Calculated properties

a relaxation time of 10 fs in r2SCAN with spin-orbit coupling run on CaAuAs (F-43m), temperature: 300, doping: 20 finished: peak power factor with electrons at 300 K for 10 fs = 16.5 μW/(cm K²)
a relaxation time of 10 fs in r2SCAN run on KBaP (#216), temperature: 300, doping: 20 finished: peak power factor with electrons at 300 K for 10 fs = 29.7 μW/(cm K²), peak power factor with holes at 300 K for 10 fs = 39.0 μW/(cm K²)
a relaxation time of 10 fs in r2SCAN with spin-orbit coupling run on LaAlH6 (R-3m), temperature: 300, doping: 19 finished: peak power factor with electrons at 300 K for 10 fs = 19.6 μW/(cm K²), peak power factor with holes at 300 K for 10 fs = 16.6 μW/(cm K²)
a relaxation time of 10 fs in r2SCAN with spin-orbit coupling run on Li2HgSnTe4 (#82), temperature: 300, doping: 20 finished: peak power factor with electrons at 300 K for 10 fs = 7.2 μW/(cm K²), peak power factor with holes at 300 K for 10 fs = 6.7 μW/(cm K²)
a relaxation time of 10 fs in r2SCAN run on Au2BrCl (#101), temperature: 300, doping: 19 finished: peak power factor with electrons at 300 K for 10 fs = 4.2 μW/(cm K²), peak power factor with holes at 300 K for 10 fs = 29.3 μW/(cm K²)